crystal & space group & case & theory & surface energy σ [J/m2] \\
\hline
La$_2$Si$_3$O$_9$ & P6$_3$/m & (11$\bar{2}$0) face & r2SCAN & 1.1 \\